DFT results

SrBiO3 [P21/c]
functional: Boltzmann equation in r2SCAN
share of the lattice thermal conductivity that is tunnelling between modes at 300 K by the Boltzmann equation in r2SCAN: 28.95 %
ratio of the best direction's lattice thermal conductivity to the worst's at 300 K by the Boltzmann equation in r2SCAN: 1.09
lattice thermal conductivity in its worst direction at 300 K by the Boltzmann equation in r2SCAN: 1.82 W/(m K)
mean width of the phonons, as a share of their frequency, at 300 K by the Boltzmann equation in r2SCAN: 5.59 %
mean lattice thermal conductivity in r2SCAN at 300 K: 1.9 W/(m K)

TmCu₂Ge₂ [I4/mmm]
functional: r2SCAN
ratio of the second-greatest to the greatest of the three principal plasma energies: 1
share of sunlight that a flat surface absorbs: 44 %
transmittance of daylight through a film 10 nm thick: 31 %
plasmonic quality −ε1/ε2 at 633 nm: 0.12
reflectance at 633 nm: 52 %
contrast of the reflectance between polarisations at 633 nm: 13 points

SrRh₄Si₃ [P2₁/m]
functional: r2SCAN
volume: 16.0 Å³/atom

InGa2Sb3 [Cc]
functional: r2SCAN
magnetic moment: 0.00 μB/atom

BaDy₂O₄ [Pnma]
functional: r2SCAN0, of the electrons alone, at long wavelengths
birefringence: 0.028
refractive index: 1.925

olivine-type Ca₂GeS₄, (121)-oriented surface
functional: r2SCAN+rVV10
ionization potential: 5.60 eV

LiNbO2 [P63/mmc]
functional: r2SCANh
theoretical band gap: 2.40 eV

Hg₂CdTe₃ [Cc]
functional: r2SCAN+rVV10
bulk modulus: 43 GPa